Simulation summary

* 4H-silicon carbide, B–N complex (B_C–N_C), 4H polytype, charge +1, spin 1/2, on the hexagonal site of C and the quasi-cubic site of C, about C1 symmetry, nucleus: C with 4 Si at 1.89 to 1.91 Å, 3.07 Å from the atom with the most spin: hybrid DFT (HSE06) smallest-magnitude principal value of the ¹³C hyperfine tensor 4.74 MHz, ¹³C hyperfine tensor eigenvalue with the second-largest absolute value 4.84 MHz, A(¹³C) principal value (largest in magnitude) 38.1 MHz, core-polarization contribution to the ¹³C isotropic hyperfine coupling constant -12.5 MHz